Computed values

PET-MAD-S 1.6 (machine-learned potential) run on TlCsF2 in Amm2 finished: mean atomic volume = 25.4 Å³/atom
DFT-r2SCAN run on SnLa2SrO6 in R3, +2% biaxial strain in the (0001) plane finished: mean atomic volume = 16.0 Å³/atom
DFT (LDA) run on AlSnZnZr in Pmmm finished: mean atomic volume = 17.7 Å³/atom
r²SCAN+rVV10 run on SnZr3Se2Te6 in P2/m finished: mean atomic volume = 30.6 Å³/atom
DFT-r2SCAN run on Sn4Ag3AuBa2 in P-4m2 finished: mean atomic volume = 26.7 Å³/atom
DFT-PBEsol run on TiTa2Nb6 in P-31m finished: mean atomic volume = 17.4 Å³/atom
optB88-vdW run on Ir2Ti in Fd-3m finished: mean atomic volume = 16.1 Å³/atom
DFT-r2SCAN run on Cu6NiCo in P4/mmm finished: mean atomic volume = 11.4 Å³/atom